## GaAs, N(As)–O(As) center, defect charge +1, Cs point symmetry
PBEsol at r²SCAN's lattice results
shortest N–Ga bond length at the defect (64-site supercell, single k-point): 1.971 angstrom
⟨d(O–Ga)⟩ (defect O, 3 neighbors, 64-site cell, 1 k-point): 2.010 angstrom